DFT results

PBE0@PBE gives a sheet of ZrSn<sub>3</sub>S<sub>8</sub> (-1.5% in-plane uniaxial strain perpendicular to the shortest lattice vector) a calculated smallest direct gap of 2.834 eV.

r2SCAN gives MnPt<sub>4</sub>Ni<sub>3</sub> (P4mm, no. 99) a magnetic moment of 1.0 μB/atom.

PBE predicts that LaTiBiO<sub>6</sub> (P312, no. 149) has a bulk modulus of 120 GPa.

PBE+D3(BJ) predicts that Sb<sub>2</sub>S<sub>3</sub> (C2/m, no. 12) (-3% strain applied along the [100] axis) has a lattice constant a of 13.59 Å, a lattice constant b of 3.813 Å, a lattice constant c of 9.187 Å, a density of 4.772 g/cm³, a mean distance to the nearest neighbour of 2.510 Å and a shortest distance from S to its first shell of neighbours of 2.483 Å. In experiments on unstrained Sb2S3 (stibnite, Pnma), the density is 4.63 g/cm³ (calculated from X-ray cell).